Calculated properties

## wurtzite zinc monoxide, antimony-on-zinc substitution, charge state +3
r2SCAN results
remark: such values missed their lab check, which had only other elements
Zn 2p core-electron binding energy shift ΔCEBE referenced to defect-free bulk (initial-state model, mean of 3 atoms at a distance of 3.1 Å from the defect centre): 1.75 eV
Zn 2p core-electron binding energy shift ΔCEBE referenced to defect-free bulk (initial-state model, mean of 6 atoms at a distance of 3.4 Å from the defect centre): 1.32 eV
initial-state Zn 2p core-level binding energy shift relative to the pristine crystal for an atom 3.5 Å from the defect center: 1.32 eV
initial-state Zn 2p core-level binding energy shift relative to the pristine crystal for an atom 5.4 Å from the defect center: 1.82 eV

## InGaZnO4 in P2/m, Al on Ga's site next to interstitial O, Ga and Zn ordered in rows, charge +2
r2SCAN results
remark: such values missed their lab check, which had only other elements
initial-state Zn 2p core-level binding energy shift relative to the pristine crystal for an atom 3.1 Å from the defect center: 1.07 eV
initial-state Zn 2p core-level binding energy shift relative to the pristine crystal for an atom 3.2 Å from the defect center: 1.07 eV
initial-state In 3d core-level binding energy shift relative to the pristine crystal for an atom 3.2 Å from the defect center: 0.65 eV
initial-state In 3d core-level binding energy shift relative to the pristine crystal for an atom 3.4 Å from the defect center: 0.73 eV
initial-state Zn 2p core-level binding energy shift relative to the pristine crystal for an atom 3.8 Å from the defect center: 0.72 eV
initial-state Zn 2p core-level binding energy shift relative to the pristine crystal for an atom 4.0 Å from the defect center: 0.71 eV